Computed values

formula; symmetry; theory; B0 [GPa]
LaZnGe; Imma; GGA-PBEsol; 74
Li₂BeSnS₄; I4̄; MACE-MPA-0 (machine-learned potential); 43